Simulation summary

| formula | system | method | remark | result |
|---|---|---|---|---|
| amorphous InGaZnO4 generated with a cooling rate of 3 K/ps | In atom (with a share of the trapped electrons; neighbours O at 2.06, 2.11, 2.14 and 2.25 Å; nearest metal Ga at 2.77 Å; 1.98 Å from the defect) at an O vacancy (charge 0; the missing O was bonded to 2 In, 1 Ga and 1 Zn; nearest metals Ga at 1.5 Å, Zn at 1.8 Å, In at 2.0 Å, In at 2.5 Å and Zn at 3.3 Å) | HSE06 on r²SCAN geometries | such values missed their lab check, which had only other elements; a learned potential made the glass | quadrupole coupling C_Q of ¹¹⁵In 138 MHz; field-gradient asymmetry η 0.55 |
| amorphous In-Ga-Zn oxide (In:Ga:Zn = 4:2:3) | In atom (bonded to 5 O; to 6 O without the defect; 2.22 Å from the defect) at an O vacancy (charge 0; the missing O was bonded to 3 In; nearest metals In at 1.6 Å, In at 2.0 Å, In at 2.2 Å, Ga at 3.0 Å and Zn at 3.2 Å) | LAK on r²SCAN geometries | such values missed their lab check, which had only other elements; a learned potential made the glass | quadrupole coupling C_Q of ¹¹⁵In -289 MHz |